DFT results

formula & symmetry & theory & largest lasting moment of a d shell in the paramagnet [μB] & largest instantaneous moment of a d shell [μB] & mass enhancement of the quasiparticles \\
\hline
CoPtNi6 & P-6m2 & PBEsol+DMFT & 1.554 & 1.866 & 2.666 \\